Calculated properties

r2SCAN run on Hf2WMo3N6 (#156), -2.25% equibiaxial strain in (0001) finished: V/N = 10.2 A^3/atom
PET-OMAD-S (machine-learned potential) run on Nb8CN7 (#12), -1% strain applied along the [100] axis finished: V/N = 10.4 A^3/atom